DFT results

1. zinc blende CdS, Ge<sub>Cd</sub> defect, substituted fraction x = 1/16: HSE06 hybrid DFT calculated largest energy gap near the Fermi level 1.457 eV, calculated energy separation between the highest filled and lowest empty states 1.457 eV [observed: undoped CdS (sphalerite, F-43m): band gap 2.42 eV (298 K)]
2. In<sub>2</sub>GaAs<sub>3</sub> [R3]: HSE12 calculated largest energy gap near the Fermi level 0.759 eV, calculated energy separation between the highest filled and lowest empty states 0.759 eV
3. ordered In<sub>0.125</sub>Ga<sub>0.75</sub>Al<sub>0.125</sub>N [F-43m], neutral Va<sub>N</sub> defect (next to 1 Al and 3 Ga), simulation box of 32 atoms: HSE06 hybrid DFT calculated largest energy gap near the Fermi level 1.767 eV, calculated energy separation between the highest filled and lowest empty states 0.000 eV
4. ordered Sn<sub>0.2</sub>Ge<sub>0.8</sub>S<sub>0.4</sub>Se<sub>0.6</sub> [R3m], neutral Va<sub>Ge</sub> defect (site 2 of 4), simulation box of 40 atoms: HSE06 hybrid DFT calculated largest energy gap near the Fermi level 0.254 eV, calculated energy separation between the highest filled and lowest empty states 0.000 eV
5. ordered Rb<sub>0.8</sub>K<sub>0.2</sub>H [R-3m]: HSE06 hybrid DFT calculated largest energy gap near the Fermi level 3.978 eV, calculated energy separation between the highest filled and lowest empty states 3.978 eV
6. Pb2SnBr6 [R-3m], Ge substituting for Sn, 1 in 4: rVV10 calculated largest energy gap near the Fermi level 1.938 eV, calculated energy separation between the highest filled and lowest empty states 1.938 eV
7. K<sub>2</sub>Cd<sub>2</sub>STe<sub>2</sub> [C2/m], neutral Te<sub>i</sub> defect, simulation box of 28 atoms: r2SCAN meta-GGA calculated largest energy gap near the Fermi level 1.518 eV, calculated energy separation between the highest filled and lowest empty states 1.518 eV
8. Mg<sub>3</sub>BN<sub>3</sub> [P4/mmm]: DD-PBE0 calculated largest energy gap near the Fermi level 1.711 eV, calculated energy separation between the highest filled and lowest empty states 1.711 eV